DFT results

β-Ga2O3 [C2/m], Al on Ga's site next to Zn on Ga's site, charge 0, spin 1/2, on the Ga site with 4 O at a mean 1.84 Å and the Ga site with 6 O at a mean 2.00 Å, about C1 symmetry, nucleus: Ga with 4 O at 1.83 to 1.87 Å, 3.26 Å from the atom with the most spin by r²SCAN on HSE06 geometries (remark: the isotropic part lacks core polarization; in a test radical the isotropic part was over 25% off the all-electron value) → ⁶⁹Ga isotropic hyperfine coupling -29.2 MHz, axial hyperfine coupling constant b of ⁶⁹Ga (with A∥ = a + 2b) 0.73 MHz
sapphire (aluminum(III) oxide), defect pair of Ga at the Al position and interstitial O (Ga_Al–Oᵢ), charge +1, spin 1/2, about C1 symmetry, nucleus: Ga with 5 O at 1.82 to 2.07 Å, part of the defect, 2.5 Å from the atom with the most spin by DD-PBE0 on HSE06 geometries (remark: the isotropic part lacks core polarization) → ⁶⁹Ga isotropic hyperfine coupling -9.84 MHz, axial hyperfine coupling constant b of ⁶⁹Ga (with A∥ = a + 2b) -0.73 MHz
gallium mononitride, defect pair of Fe at the Ga position and Li at the Ga position (Fe_Ga–Li_Ga), charge -2, spin 5/2, about Cs symmetry, nucleus: Ga with 4 N at 1.93 to 1.96 Å, 3.21 Å from the atom with the most spin, mean of 2 alike by HSE06 hybrid DFT (remark: the isotropic part lacks core polarization) → ⁶⁹Ga isotropic hyperfine coupling 7.39 MHz, axial hyperfine coupling constant b of ⁶⁹Ga (with A∥ = a + 2b) 0.84 MHz
MgO [Fm-3m], Ga on Mg's site next to Ga on Mg's site, charge +1, spin 1/2, about C2v symmetry, nucleus: Ga with 6 O at 2.03 to 2.04 Å, part of the defect, 3.07 Å from the atom with the most spin by PBEsol on HSE06 geometries (remark: this charge is never the stable one; the isotropic part lacks core polarization) → ⁶⁹Ga isotropic hyperfine coupling 228 MHz, axial hyperfine coupling constant b of ⁶⁹Ga (with A∥ = a + 2b) -0.11 MHz
gallium monoarsenide, defect pair of N at the As position and S at the As position (N_As–S_As), charge 0, spin 1/2, about Cs symmetry, nucleus: Ga with 1 N at 2.08 Å, 2 As at 2.55 Å and 1 S at 2.72 Å, with the most spin by PBEsol on HSE06 geometries (remark: this charge is never the stable one; probably depends on the cell's size; the isotropic part lacks core polarization) → ⁶⁹Ga isotropic hyperfine coupling 1667 MHz, axial hyperfine coupling constant b of ⁶⁹Ga (with A∥ = a + 2b) 12.6 MHz
gallium monophosphide, Ga on the P site (Ga_P), charge 0, spin 1, about C3v symmetry, nucleus: Ga with 4 P at 2.36 to 2.37 Å, 5.96 Å from the atom with the most spin, mean of 6 alike by DD-PBE0 on HSE06 geometries (remark: the ground state is unsure; the isotropic part lacks core polarization) → ⁶⁹Ga isotropic hyperfine coupling 17.6 MHz, axial hyperfine coupling constant b of ⁶⁹Ga (with A∥ = a + 2b) 3.03 MHz